Simulation summary

Crystal	Space group	System	Functional	Remark	Result	experiment
In5N2AsSb2	Cm	-	DFT-r2SCAN	-	a 13.78 Å; b-axis length 4.049 Å; lattice parameter c 10.18 Å; D<sub>calc</sub> 6.229 g cm⁻³; average distance from each atom to its closest neighbor 2.357 Å; conventional unit cell angle β 120.2 deg	-
Br<sub>2</sub>Cl<sub>2</sub>Re	No. 71	-	r2SCAN+D3(BJ)	-	a 6.687 Å; b-axis length 7.992 Å; lattice parameter c 9.319 Å	-
Cu2HgSnTe4	I-42m	Co substituting for Sn, 1 in 4	DFT-r2SCAN	-	a 6.197 Å; lattice parameter c 12.27 Å; avg. dopant–NN distance (4 neighbors) 2.549 Å; change in average atomic volume -2.731 %	-
Sr2MgRh4Ge3	C222	-	DFT-r2SCAN	-	a 6.005 Å; b-axis length 6.007 Å; lattice parameter c 10.50 Å	-
ordered Sn<sub>0.125</sub>Ge<sub>0.75</sub>Si<sub>0.125</sub>	No. 6	P dopant on a Si site, doped with 25% phosphorus	DFT-r2SCAN	-	a 7.093 Å; b-axis length 4.085 Å; lattice parameter c 7.042 Å; avg. dopant–NN distance (4 neighbors) 2.453 Å; change in average atomic volume 0.697 %	-
PdIn<sub>6</sub> intermetallic	No. 123	-	DFT-r2SCAN	-	a 4.533 Å; lattice parameter c 8.365 Å	-
SrPtAl<sub>6</sub> intermetallic	No. 123	Pd dopant on a Pt site, 1 in every 4 substituted	DFT-r2SCAN	-	a 4.338 Å; lattice parameter c 8.487 Å; avg. dopant–NN distance (8 neighbors) 2.578 Å; change in average atomic volume 0.003 %	-
ordered Cd<sub>0.875</sub>Zn<sub>0.125</sub>S<sub>0.875</sub>Te<sub>0.125</sub>	No. 160	-	DFT-r2SCAN	-	a 4.164 Å; lattice parameter c 82.21 Å	-
RuPt2NiAl4	I4/mmm	-	DFT-r2SCAN	-	a 5.775 Å; lattice parameter c 6.457 Å	-
As<sub>4</sub>Cd<sub>2</sub>Ge	No. 62	Pb dopant on a Cd site, 1 in every 8 substituted	DFT-r2SCAN	-	a 7.218 Å; b-axis length 7.481 Å; lattice parameter c 13.06 Å; avg. dopant–NN distance (4 neighbors) 2.923 Å; change in average atomic volume 1.452 %	-
VW intermetallic	No. 221	Mo dopant on a vanadium site, 1 in every 16 substituted	DFT-r2SCAN	-	a 3.072 Å; avg. dopant–NN distance (8 neighbors) 2.675 Å; change in average atomic volume 0.582 %	-
calcium copper tin oxide CaCu<sub>3</sub>Sn<sub>4</sub>O<sub>12</sub>	No. 204	S dopant on an O site, 1 in every 24 substituted	DFT-r2SCAN	-	a 7.739 Å; avg. dopant–NN distance (3 neighbors) 2.273 Å; change in average atomic volume 2.945 %	-
Hg<sub>2</sub>S<sub>3</sub>Se<sub>3</sub>Zn<sub>4</sub>	No. 1	Mg dopant on a Zn site (site 2 of 4), 1 in every 8 substituted	DFT-r2SCAN	-	a 4.018 Å; b-axis length 6.633 Å; lattice parameter c 10.71 Å; avg. dopant–NN distance (4 neighbors) 2.509 Å; change in average atomic volume 1.280 %	-
silver chromium titanium sulfide AgCrTiS<sub>4</sub>	No. 3	vanadium dopant on a Ti site (site 2 of 2), 1 in every 4 substituted	DFT-r2SCAN	-	a 5.952 Å; b-axis length 6.965 Å; lattice parameter c 6.463 Å; avg. dopant–NN distance (6 neighbors) 2.393 Å; change in average atomic volume -0.309 %	-
LuWO4	P2/c	-	DFT-r2SCAN	-	a 5.048 Å; b-axis length 5.503 Å; lattice parameter c 5.142 Å; D<sub>calc</sub> 9.925 g cm⁻³; average distance from each atom to its closest neighbor 1.955 Å; conventional unit cell angle β 97.91 deg	-
lead zirconium titanium oxide Pb<sub>3</sub>ZrTi<sub>2</sub>O<sub>9</sub>	No. 6	N dopant on an O site (site 8 of 9), doped with 11.1% nitrogen	DFT-r2SCAN	-	a 5.940 Å; b-axis length 3.904 Å; lattice parameter c 9.241 Å; avg. dopant–NN distance (2 neighbors) 2.120 Å; change in average atomic volume 5.293 %	-
TaRu	Cmmm	-	DFT-r2SCAN	-	a 6.113 Å; b-axis length 6.793 Å; lattice parameter c 3.029 Å; D<sub>calc</sub> 14.89 g cm⁻³; average distance from each atom to its closest neighbor 2.702 Å; shortest interatomic distance 2.702 Å	TaRu (L1_0, P4/mmm): density 14.83 g/cm³
nickel aluminum germanide Ni<sub>4</sub>AlGe	No. 26	In dopant on an Al site, 1 in every 4 substituted	DFT-r2SCAN	-	a 3.794 Å; b-axis length 7.349 Å; lattice parameter c 5.011 Å; avg. dopant–NN distance (10 neighbors) 2.567 Å; change in average atomic volume 2.751 %	-
zirconium niobium aluminum carbide ZrNbAlC	No. 164	Si dopant on an Al site, 1 in every 8 substituted	DFT-r2SCAN	-	a 3.214 Å; lattice parameter c 14.11 Å; avg. dopant–NN distance (12 neighbors) 3.056 Å; change in average atomic volume -0.799 %	-
Y3NiAlS7	P63	-	DFT-r2SCAN	-	a 9.563 Å; lattice parameter c 6.161 Å	-
Pd<sub>6</sub>AuCu<sub>2</sub>Sn<sub>3</sub> intermetallic	No. 47	Ga dopant on a Cu site, doped with 25% gallium	DFT-r2SCAN	-	a 3.627 Å; b-axis length 4.168 Å; lattice parameter c 12.77 Å; avg. dopant–NN distance (12 neighbors) 2.825 Å; change in average atomic volume 1.498 %	-
zirconium titanium niobium nitride Zr<sub>3</sub>Ti<sub>2</sub>NbN<sub>6</sub>	No. 156	-	DFT-r2SCAN	-	a 3.144 Å; lattice parameter c 15.39 Å	-
LaCaAu<sub>2</sub>Ga<sub>2</sub> intermetallic	No. 12	-	DFT-PBEsol	doubtful: the k-mesh, or the interpolation on it, may be too coarse	a 7.903 Å; b-axis length 4.554 Å	-
calcium nickel zinc antimonide Ca<sub>3</sub>Ni<sub>2</sub>Zn<sub>2</sub>Sb<sub>4</sub>	No. 164	Hg dopant on a Zn site, 1 in every 6 substituted	DFT-r2SCAN	-	a 4.341 Å; lattice parameter c 16.26 Å; avg. dopant–NN distance (7 neighbors) 3.098 Å; change in average atomic volume 1.145 %	-
Ca3AuAl3Ge2	P31m	-	DFT-r2SCAN	-	a 6.995 Å; lattice parameter c 4.379 Å	-
V2W2CN3	Fmm2	-	DFT-r2SCAN	-	a 5.486 Å; b-axis length 5.655 Å; lattice parameter c 9.744 Å	-
wolframite-type magnesium molybdate	-	Si dopant on a Mg site, doped with 12.5% silicon	DFT-HSE06	-	a 4.625 Å; b-axis length 5.609 Å; lattice parameter c 4.894 Å; avg. dopant–NN distance (6 neighbors) 1.826 Å; change in average atomic volume -2.495 %	-
gallium aluminum antimonide GaAl<sub>2</sub>Sb<sub>3</sub>	No. 3	Zn dopant on a Ga site, 1 in every 4 substituted	DFT-r2SCAN	-	a 6.160 Å; b-axis length 6.143 Å; lattice parameter c 9.745 Å; avg. dopant–NN distance (4 neighbors) 2.629 Å; change in average atomic volume -0.369 %	-
tetragonal ADA (AsH<sub>6</sub>NO<sub>4</sub>)	-	-	DFT-r2SCAN	-	a 7.583 Å; lattice parameter c 7.799 Å	a = 7.679, c = 7.715 Å (tetragonal, paraelectric, 216 K)
EuHg intermetallic	No. 221	-	DFT-PBEsol	-	a 3.797 Å; D<sub>calc</sub> 10.70 g cm⁻³; average distance from each atom to its closest neighbor 3.288 Å; shortest interatomic distance 3.288 Å	a = 3.88 Å (CsCl type, 298 K)
tungsten molybdenum nitride WMo<sub>5</sub>N<sub>6</sub>	No. 155	-	DFT-r2SCAN	-	a 4.958 Å; lattice parameter c 17.07 Å	-
Ir<sub>5</sub>In<sub>3</sub> intermetallic	No. 65	Zn dopant on an In site (next to 2 In and 10 Ir), doped with 16.7% zinc	DFT-r2SCAN	-	a 7.413 Å; b-axis length 8.310 Å; lattice parameter c 4.104 Å; avg. dopant–NN distance (12 neighbors) 2.778 Å; change in average atomic volume -2.040 %	-